Relaxed structures from a DFT study of Pt on Au's site at the 1/2⟨110⟩ 60° dislocation in Au (Fm-3m)

They can include metastable forms and reference structures, such as a clean host or a free molecule. Learned potentials proposed many of the starting structures, and made any amorphous part.

The defect in the dipole's cell (Au629Pt), relaxed in PBEsol with the first 426 atoms held:
630
Lattice="43.9403 0 -0.7218 1.2405 28.2963 0.7132 0 0 8.6613" pbc="T T T"
Au 20.598 1.246 -0.286
Au 27.482 3.318 -0.309
Au 32.586 3.256 -0.284
Au 22.343 3.484 -0.265
Au 42.462 10.467 -0.264
Au 44.093 12.923 -0.321
Au 37.706 3.279 -0.156
Au 29.203 5.614 -0.243
Au 34.266 5.583 -0.192
Au 24.117 5.735 -0.234
Au 30.933 7.942 -0.177
Au 25.957 8.037 -0.189
Au 40.888 8.031 -0.162
Au 41.219 1.049 -0.068
Au 39.33 5.637 -0.109
Au 35.922 7.942 -0.146
Au 42.842 3.41 -0.025
Au 19.93 20.302 0.224
Au 3.418 10.666 0.269
Au 1.867 8.208 0.388
Au 1.799 15.387 0.369
Au 20.11 27.293 0.397
Au 0.494 5.775 0.713
Au 44.384 24.811 0.692
Au 2.457 1.239 0.805
Au 4.097 3.591 0.917
Au 23.183 1.144 1.118
Au 7.662 1.351 1.085
Au 30.035 3.273 1.136
Au 18.012 1.334 1.193
Au 12.848 1.4 1.218
Au 35.143 3.259 1.212
Au 24.919 3.391 1.15
Au 19.751 3.582 1.217
Au 31.735 5.588 1.218
Au 26.666 5.664 1.198
Au 21.545 5.822 1.233
Au 5.761 5.899 1.224
Au 43.357 8.107 1.224
Au 40.011 10.398 1.245
Au 41.647 12.837 1.196
Au 43.294 15.285 1.17
Au 38.634 0.983 1.28
Au 9.334 3.659 1.262
Au 14.542 3.7 1.284
Au 36.798 5.597 1.295
Au 16.305 5.97 1.303
Au 33.429 7.931 1.283
Au 28.44 7.978 1.257
Au 38.409 7.977 1.301
Au 23.492 8.119 1.263
Au 18.646 8.322 1.307
Au 25.274 10.454 1.323
Au 43.805 1.14 1.448
Au 40.27 3.332 1.357
Au 41.872 5.698 1.374
Au 11.007 5.981 1.366
Au 9.122 8.33 1.445
Au 13.89 8.419 1.369
Au 20.42 10.669 1.357
Au 15.572 10.831 1.417
Au 22.11 13.006 1.426
Au 10.721 10.801 1.496
Au 12.356 13.234 1.533
Au 17.24 13.196 1.471
Au 18.917 15.545 1.533
Au 4.005 22.616 1.545
Au 2.067 27.171 1.468
Au 5.866 10.718 1.619
Au 7.485 13.149 1.627
Au 9.132 15.587 1.625
Au 14.023 15.634 1.564
Au 20.619 17.889 1.6
Au 10.79 18.008 1.618
Au 15.715 18.008 1.606
Au 7.477 20.34 1.625
Au 12.456 20.394 1.639
Au 9.081 22.722 1.625
Au 5.604 24.982 1.56
Au 7.237 27.334 1.633
Au 4.296 8.295 1.67
Au 4.246 15.476 1.737
Au 5.88 17.917 1.686
Au 2.531 20.204 1.712
Au 17.445 20.357 1.665
Au 14.144 22.739 1.703
Au 19.211 22.674 1.725
Au 10.732 25.063 1.705
Au 0.971 10.565 1.813
Au 2.598 13.026 1.765
Au 0.98 17.745 1.847
Au 20.953 24.951 1.775
Au 15.841 25.058 1.786
Au 22.688 27.201 1.808
Au 12.407 27.382 1.825
Au 17.54 27.356 1.858
Au 43.414 27.073 2.108
Au 1.488 3.501 2.22
Au 3.093 5.848 2.314
Au 5.052 1.319 2.366
Au 20.598 1.246 2.601
Au 10.262 1.38 2.627
Au 27.482 3.318 2.578
Au 32.586 3.256 2.603
Au 22.343 3.484 2.622
Au 6.723 3.623 2.591
Au 29.203 5.614 2.644
Au 42.462 10.467 2.623
Au 44.093 12.923 2.566
Au 44.024 20.101 2.555
Au 15.429 1.388 2.66
Au 37.706 3.279 2.731
Au 11.938 3.695 2.737
Au 17.148 3.66 2.698
Au 34.266 5.583 2.695
Au 24.117 5.735 2.653
Au 18.942 5.908 2.709
Au 30.933 7.942 2.711
Au 35.922 7.942 2.741
Au 25.957 8.037 2.698
Au 40.888 8.031 2.725
Au 21.054 8.219 2.725
Au 41.219 1.049 2.819
Au 39.33 5.637 2.779
Au 8.383 5.939 2.796
Au 13.651 5.997 2.784
Au 11.514 8.386 2.846
Au 16.263 8.397 2.781
Au 22.843 10.556 2.78
Au 17.998 10.77 2.828
Au 42.842 3.41 2.863
Au 13.146 10.839 2.897
Au 19.678 13.114 2.891
Au 14.798 13.238 2.943
Au 1.439 22.538 2.922
Au 3.031 24.902 2.941
Au 6.713 8.3 2.967
Au 8.297 10.752 2.992
Au 9.92 13.196 3.019
Au 11.576 15.624 3.033
Au 16.472 15.608 2.99
Au 18.173 17.963 3.049
Au 6.548 22.679 3.028
Au 4.653 27.264 2.984
Au 5.044 13.1 3.134
Au 6.69 15.538 3.118
Au 8.333 17.971 3.086
Au 13.252 18.023 3.052
Au 4.998 20.283 3.091
Au 19.93 20.302 3.111
Au 9.963 20.378 3.069
Au 14.952 20.387 3.098
Au 11.613 22.74 3.112
Au 8.168 25.039 3.072
Au 3.418 10.666 3.156
Au 3.428 17.845 3.199
Au 16.676 22.719 3.165
Au 18.393 25.019 3.232
Au 13.289 25.069 3.204
Au 9.827 27.364 3.191
Au 1.867 8.208 3.275
Au 1.799 15.387 3.256
Au 20.11 27.293 3.284
Au 14.975 27.384 3.3
Au 0.494 5.775 3.6
Au 44.384 24.811 3.579
Au 2.457 1.239 3.692
Au 4.097 3.591 3.804
Au 23.183 1.144 4.005
Au 7.662 1.351 3.972
Au 30.035 3.273 4.023
Au 24.919 3.391 4.037
Au 18.012 1.334 4.08
Au 12.848 1.4 4.105
Au 35.143 3.259 4.099
Au 19.751 3.582 4.104
Au 9.334 3.659 4.149
Au 31.735 5.588 4.105
Au 26.666 5.664 4.085
Au 21.545 5.822 4.12
Au 5.761 5.899 4.111
Au 28.44 7.978 4.144
Au 43.357 8.107 4.111
Au 40.011 10.398 4.132
Au 41.647 12.837 4.083
Au 43.294 15.285 4.057
Au 38.634 0.983 4.167
Au 40.27 3.332 4.244
Au 14.542 3.7 4.171
Au 36.798 5.597 4.182
Au 16.305 5.97 4.191
Au 33.429 7.931 4.17
Au 38.409 7.977 4.188
Au 23.492 8.119 4.15
Au 18.646 8.322 4.194
Au 25.274 10.454 4.21
Au 20.42 10.669 4.245
Au 43.805 1.14 4.335
Au 41.872 5.698 4.261
Au 11.007 5.981 4.253
Au 9.122 8.33 4.332
Au 13.89 8.419 4.257
Au 15.572 10.831 4.304
Au 22.11 13.006 4.313
Au 10.721 10.801 4.383
Au 12.356 13.234 4.42
Au 17.24 13.196 4.358
Au 18.917 15.545 4.42
Au 4.005 22.616 4.433
Au 5.604 24.982 4.447
Au 2.067 27.171 4.355
Au 5.866 10.718 4.506
Au 7.485 13.149 4.514
Au 9.132 15.587 4.512
Au 14.023 15.634 4.451
Au 20.619 17.889 4.487
Au 10.79 18.008 4.505
Au 15.715 18.008 4.493
Au 7.477 20.34 4.512
Au 12.456 20.394 4.526
Au 9.081 22.722 4.512
Au 7.237 27.334 4.52
Au 4.296 8.295 4.557
Au 4.246 15.476 4.624
Au 5.88 17.917 4.573
Au 2.531 20.204 4.599
Au 17.445 20.357 4.552
Au 14.144 22.739 4.59
Au 19.211 22.674 4.612
Au 10.732 25.063 4.592
Au 0.971 10.565 4.7
Au 2.598 13.026 4.652
Au 0.98 17.745 4.734
Au 20.953 24.951 4.662
Au 15.841 25.058 4.673
Au 22.688 27.201 4.695
Au 12.407 27.382 4.712
Au 17.54 27.356 4.746
Au 43.414 27.073 4.996
Au 1.488 3.501 5.107
Au 3.093 5.848 5.201
Au 5.052 1.319 5.253
Au 44.024 20.101 5.442
Au 20.598 1.246 5.488
Au 10.262 1.38 5.514
Au 15.429 1.388 5.547
Au 27.482 3.318 5.465
Au 32.586 3.256 5.49
Au 22.343 3.484 5.51
Au 6.723 3.623 5.478
Au 29.203 5.614 5.531
Au 24.117 5.735 5.54
Au 42.462 10.467 5.51
Au 44.093 12.923 5.453
Au 37.706 3.279 5.618
Au 11.938 3.695 5.624
Au 17.148 3.66 5.586
Au 34.266 5.583 5.582
Au 18.942 5.908 5.596
Au 30.933 7.942 5.598
Au 35.922 7.942 5.628
Au 25.957 8.037 5.586
Au 40.888 8.031 5.612
Au 21.054 8.219 5.612
Au 41.219 1.049 5.706
Au 39.33 5.637 5.666
Au 8.383 5.94 5.683
Au 13.651 5.997 5.671
Au 11.514 8.386 5.733
Au 16.263 8.397 5.668
Au 22.843 10.556 5.667
Au 17.998 10.77 5.715
Au 42.842 3.41 5.75
Au 13.145 10.839 5.784
Au 19.678 13.114 5.778
Au 14.798 13.238 5.83
Au 1.439 22.538 5.809
Au 3.031 24.902 5.828
Au 6.713 8.3 5.855
Au 8.297 10.752 5.879
Au 9.92 13.196 5.906
Au 11.576 15.624 5.92
Au 16.472 15.608 5.877
Au 13.252 18.023 5.939
Au 18.173 17.963 5.936
Au 6.548 22.679 5.916
Au 4.653 27.264 5.871
Au 3.418 10.666 6.043
Au 5.044 13.1 6.021
Au 6.69 15.538 6.005
Au 8.333 17.971 5.973
Au 4.998 20.283 5.978
Au 19.93 20.302 5.998
Au 9.963 20.378 5.956
Au 14.952 20.387 5.985
Au 11.613 22.74 5.999
Au 8.168 25.039 5.959
Au 1.799 15.387 6.143
Au 3.428 17.845 6.086
Au 16.676 22.719 6.052
Au 18.393 25.019 6.119
Au 13.289 25.069 6.091
Au 9.827 27.364 6.078
Au 1.867 8.208 6.162
Au 20.11 27.293 6.171
Au 14.975 27.384 6.187
Au 0.494 5.775 6.487
Au 44.384 24.811 6.466
Au 2.457 1.239 6.579
Au 4.097 3.591 6.692
Au 23.183 1.144 6.893
Au 7.662 1.351 6.859
Au 30.035 3.273 6.91
Au 24.919 3.391 6.925
Au 43.294 15.285 6.944
Au 18.012 1.334 6.968
Au 12.848 1.4 6.992
Au 35.143 3.259 6.987
Au 19.751 3.582 6.991
Au 9.334 3.659 7.037
Au 31.735 5.588 6.992
Au 26.666 5.664 6.973
Au 21.545 5.822 7.007
Au 5.761 5.899 6.998
Au 28.44 7.978 7.031
Au 23.492 8.119 7.038
Au 43.357 8.107 6.999
Au 40.011 10.398 7.019
Au 41.647 12.837 6.971
Au 38.634 0.983 7.053
Au 40.27 3.332 7.131
Au 14.542 3.7 7.058
Au 36.798 5.597 7.069
Au 41.872 5.698 7.149
Au 11.007 5.981 7.14
Au 16.305 5.97 7.078
Au 33.429 7.931 7.057
Au 38.409 7.977 7.075
Au 18.646 8.322 7.081
Au 13.89 8.419 7.144
Au 25.274 10.454 7.098
Au 20.42 10.669 7.131
Au 43.805 1.14 7.223
Au 9.122 8.33 7.219
Au 15.572 10.831 7.191
Au 22.11 13.006 7.2
Au 17.24 13.196 7.245
Au 2.067 27.171 7.242
Au 10.721 10.801 7.27
Au 12.356 13.234 7.307
Au 18.917 15.545 7.307
Au 14.023 15.634 7.338
Au 4.005 22.616 7.32
Au 5.604 24.982 7.334
Au 4.296 8.295 7.444
Au 5.866 10.718 7.393
Au 7.485 13.149 7.402
Au 9.132 15.587 7.399
Au 20.619 17.889 7.374
Au 10.79 18.008 7.392
Au 15.715 18.008 7.38
Au 7.477 20.34 7.399
Au 12.456 20.394 7.413
Au 17.445 20.357 7.439
Au 9.081 22.722 7.399
Au 7.237 27.334 7.407
Au 2.598 13.026 7.539
Au 4.246 15.476 7.511
Au 5.88 17.917 7.461
Au 2.531 20.204 7.486
Au 14.144 22.739 7.477
Au 19.211 22.674 7.499
Au 20.953 24.951 7.549
Au 10.732 25.063 7.479
Au 0.971 10.565 7.586
Au 0.98 17.745 7.621
Au 15.841 25.058 7.56
Au 22.688 27.201 7.582
Au 12.407 27.382 7.599
Au 17.54 27.356 7.633
Au 43.414 27.073 7.883
Au 1.488 3.502 7.994
Au 5.052 1.319 8.14
Au 3.093 5.848 8.088
Au 44.024 20.101 8.33
Au 10.262 1.38 8.401
Au 15.429 1.388 8.434
Au 6.723 3.623 8.365
Au 11.938 3.695 8.511
Au 17.148 3.66 8.472
Au 18.942 5.908 8.483
Au 21.054 8.219 8.499
Au 8.383 5.939 8.569
Au 13.651 5.997 8.558
Au 11.514 8.386 8.62
Au 16.263 8.397 8.555
Au 22.843 10.556 8.554
Au 17.998 10.77 8.602
Au 6.713 8.3 8.741
Au 13.146 10.839 8.671
Au 19.678 13.114 8.665
Au 14.798 13.238 8.717
Au 1.439 22.538 8.695
Au 3.031 24.902 8.715
Au 8.297 10.752 8.766
Au 9.92 13.196 8.793
Au 11.576 15.624 8.807
Au 16.472 15.608 8.764
Au 13.252 18.023 8.826
Au 18.173 17.963 8.823
Au 9.963 20.378 8.843
Au 6.548 22.679 8.802
Au 8.168 25.039 8.846
Au 4.653 27.264 8.757
Au 5.044 13.1 8.908
Au 6.69 15.538 8.892
Au 8.333 17.971 8.86
Au 4.998 20.283 8.865
Au 14.952 20.387 8.872
Au 11.613 22.74 8.886
Au 16.676 22.719 8.939
Au 3.428 17.845 8.973
Au 18.393 25.019 9.006
Au 13.289 25.069 8.977
Au 9.827 27.364 8.965
Au 14.975 27.384 9.074
Au 30.898 0.941 -0.38
Au 25.765 1.048 -0.36
Au 36.043 0.954 -0.278
Au 37.557 10.346 -0.157
Au 39.202 12.779 -0.185
Au 40.848 15.216 -0.2
Au 42.472 17.648 -0.218
Au 32.637 10.306 -0.126
Au 27.718 10.377 -0.126
Au 29.42 12.73 -0.065
Au 34.315 12.701 -0.103
Au 35.974 15.121 -0.086
Au 37.599 17.567 -0.058
Au 24.541 12.895 -0.036
Au 31.094 15.098 -0.013
Au 26.217 15.235 0.036
Au 32.748 17.498 0.028
Au 39.178 20.024 -0.027
Au 21.354 15.453 0.075
Au 27.903 17.579 0.098
Au 23.055 17.793 0.145
Au 29.67 19.943 0.131
Au 34.38 19.936 0.069
Au 32.187 22.294 0.118
Au 37.484 22.382 0.125
Au 24.855 20.128 0.198
Au 26.913 22.435 0.215
Au 33.916 24.615 0.182
Au 28.716 24.676 0.224
Au 21.756 22.604 0.271
Au 39.143 24.697 0.319
Au 23.526 24.86 0.303
Au 30.444 26.937 0.261
Au 35.6 26.936 0.29
Au 25.273 27.1 0.325
Au 40.816 26.999 0.544
Au 42.773 22.469 0.581
Au 33.464 0.939 1.092
Au 28.336 0.975 1.064
Au 30.175 10.325 1.317
Au 35.099 10.315 1.309
Au 36.759 12.732 1.306
Au 38.408 15.169 1.306
Au 40.026 17.602 1.318
Au 41.594 20.025 1.277
Au 31.868 12.697 1.364
Au 26.977 12.798 1.392
Au 33.534 15.101 1.394
Au 35.172 17.523 1.433
Au 28.652 15.143 1.457
Au 23.786 15.344 1.5
Au 30.321 17.498 1.514
Au 32.025 19.893 1.543
Au 36.766 19.991 1.485
Au 25.48 17.682 1.568
Au 27.279 20.025 1.61
Au 34.845 22.337 1.556
Au 29.541 22.36 1.621
Au 31.327 24.609 1.631
Au 22.405 20.223 1.66
Au 40.105 22.42 1.681
Au 24.322 22.52 1.692
Au 36.526 24.657 1.654
Au 26.115 24.763 1.709
Au 33.019 26.919 1.701
Au 27.861 27.004 1.729
Au 38.202 26.967 1.826
Au 41.769 24.727 1.987
Au 30.898 0.941 2.507
Au 25.765 1.048 2.527
Au 36.042 0.954 2.609
Au 37.557 10.347 2.73
Au 39.202 12.779 2.701
Au 40.848 15.215 2.687
Au 42.472 17.648 2.67
Au 32.637 10.305 2.76
Au 27.719 10.375 2.761
Au 29.42 12.727 2.823
Au 34.314 12.707 2.784
Au 35.971 15.126 2.799
Au 37.594 17.569 2.828
Au 24.541 12.895 2.851
Au 31.094 15.091 2.875
Au 26.216 15.234 2.924
Au 32.748 17.485 2.922
Au 39.174 20.024 2.861
Au 21.355 15.453 2.962
Au 27.899 17.576 2.986
Au 23.055 17.793 3.032
Au 29.661 19.935 3.027
Au 34.386 19.932 2.97
Au 32.202 22.314 3.024
Au 37.477 22.38 3.011
Au 24.859 20.128 3.084
Au 26.915 22.432 3.101
Au 33.923 24.62 3.069
Au 28.719 24.676 3.11
Au 30.447 26.934 3.147
Au 21.756 22.604 3.158
Au 39.14 24.696 3.205
Au 23.526 24.861 3.19
Au 35.602 26.937 3.176
Au 25.273 27.1 3.211
Au 40.815 26.998 3.431
Au 42.773 22.469 3.467
Au 33.464 0.94 3.98
Au 28.336 0.975 3.95
Au 30.175 10.324 4.205
Au 35.099 10.315 4.195
Au 36.759 12.733 4.192
Au 38.408 15.169 4.191
Au 40.025 17.602 4.203
Au 41.594 20.025 4.163
Au 31.869 12.695 4.251
Au 26.977 12.798 4.28
Au 28.652 15.143 4.344
Au 33.533 15.1 4.29
Au 35.172 17.52 4.325
Au 23.786 15.344 4.388
Au 30.322 17.499 4.397
Au 36.765 19.991 4.38
Au 34.843 22.337 4.448
Au 25.48 17.683 4.456
Au 32.023 19.897 4.452
Au 27.279 20.026 4.505
Au 22.405 20.223 4.546
Au 29.538 22.36 4.503
Au 31.327 24.609 4.525
Au 36.525 24.657 4.542
Au 40.106 22.421 4.567
Au 24.321 22.52 4.578
Au 26.115 24.764 4.594
Au 33.019 26.918 4.588
Au 27.86 27.005 4.616
Au 38.202 26.966 4.713
Au 41.77 24.727 4.873
Au 30.898 0.941 5.394
Au 25.764 1.049 5.414
Au 36.042 0.955 5.497
Au 32.637 10.305 5.647
Au 37.557 10.347 5.617
Au 27.718 10.376 5.649
Au 39.202 12.779 5.588
Au 40.848 15.215 5.574
Au 42.471 17.648 5.556
Au 29.42 12.729 5.711
Au 34.315 12.701 5.67
Au 24.541 12.895 5.739
Au 35.974 15.122 5.686
Au 37.599 17.567 5.713
Au 39.177 20.024 5.746
Au 31.094 15.096 5.762
Au 26.218 15.236 5.811
Au 21.355 15.453 5.849
Au 32.747 17.498 5.817
Au 27.904 17.58 5.873
Au 23.055 17.793 5.919
Au 29.669 19.947 5.924
Au 34.379 19.936 5.87
Au 32.179 22.295 5.93
Au 37.484 22.381 5.897
Au 24.855 20.128 5.971
Au 26.912 22.435 5.988
Au 21.756 22.604 6.045
Au 33.915 24.614 5.956
Au 28.715 24.677 5.997
Au 30.444 26.937 6.034
Au 39.142 24.697 6.092
Au 23.526 24.86 6.077
Au 35.601 26.936 6.063
Au 25.273 27.1 6.098
Au 40.816 26.998 6.318
Au 42.774 22.469 6.355
Au 28.335 0.976 6.838
Au 33.464 0.939 6.867
Au 30.175 10.325 7.092
Au 35.099 10.313 7.083
Au 31.868 12.697 7.138
Au 36.76 12.731 7.08
Au 38.409 15.168 7.079
Au 40.026 17.602 7.091
Au 41.594 20.025 7.05
Au 26.979 12.803 7.167
Au 33.536 15.094 7.172
Au 28.657 15.155 7.231
Au 35.182 17.511 7.208
Au 23.786 15.344 7.275
Au 30.33 17.517 7.286
Au 25.481 17.683 7.343
Pt 32.025 19.88 7.328
Au 36.772 19.989 7.262
Au 34.862 22.343 7.332
Au 27.273 20.027 7.389
Au 22.404 20.223 7.434
Au 29.538 22.366 7.394
Au 31.322 24.617 7.41
Au 36.527 24.66 7.429
Au 40.106 22.421 7.454
Au 24.321 22.52 7.465
Au 26.113 24.764 7.482
Au 33.02 26.918 7.475
Au 27.86 27.006 7.503
Au 38.202 26.967 7.6
Au 41.771 24.727 7.761
